r2SCAN meta-GGA gives a Ga atom (bonded to 5 O; 3.95 Å from the defect) at an O vacancy (charge +2; the missing O was bonded to 1 In, 1 Ga and 1 Zn; nearest metals Zn at 2.3 Å, Zn at 2.8 Å, Ga at 3.0 Å, Ga at 3.0 Å and In at 3.2 Å) in non-crystalline InGaZnO₄ formed by cooling at 3 kelvin per picosecond (remark: not checked against measurements; a learned potential made the glass; without the cell's charged background, about 0.2 eV higher per unit of positive charge; with the core hole its sign may differ) an initial-state gallium 1s core-electron binding energy minus its mean value in the film without defects of 0.05 eV and a defect-induced initial-state shift in the Ga 1s binding energy of the same atom of -0.03 eV.